DFT results

Q: What does DFT (LDA) give for a sheet of GaSbSeTe2 (remark: doubtful: the gap is so narrow that the bands may be crossed or inverted)?
A: The calculated bandgap is 0.06 eV.

Q: What does r2SCAN+D3(BJ) give for ZrVCSi (R3m, no. 160)?
A: The calculated bandgap is 0.00 eV.

Task: estimate the SevenNet-l3i5 (machine-learned potential) result for hcp zinc (under biaxial strain of +2.25% in the (11-20) plane, other dimensions fixed) (remark: without LO-TO splitting).
Answer: highest optical phonon frequency at Γ 119 cm-1
Experiment gives unstrained Zn (hcp, P63/mmc) a highest zone-centre phonon of 4.57 THz (80 K, Γ3+ mode).

Q: What does DFT-PBEsol give for PbHg2ZnTe4 (Pmm2, no. 25) (under biaxial strain of +1% in the (001) plane, other dimensions fixed)?
A: The calculated bandgap is 0.15 eV.

Q: What does DFT-PBE give for Mn3Ru2Ge3 (Cmcm, no. 63)?
A: The magnetization M is 0.00 μ_B/atom.

Q: What does PET-OMat-S (machine-learned potential) give for ordered Ta0.5Nb1.5Se3 (Pm, no. 6) (biaxially strained by +2% in the (001) plane)?
A: The energy relative to the unstrained structure is 4.655 meV/atom and the direction-averaged in-plane stress σ_ip (positive for tension) is 1.683 GPa.

Task: estimate the PBE+D3 result for PbSnCl6 (R3, no. 146).
Answer: elastic modulus C13 7.10 GPa, elastic modulus C33 18.39 GPa, elastic modulus C44 6.53 GPa and Poisson's ratio (Hill) 0.333

Task: estimate the HSE06@PBE result for SnSiTe2F2 (Pmn21, no. 31).
Answer: calculated bandgap 0.98 eV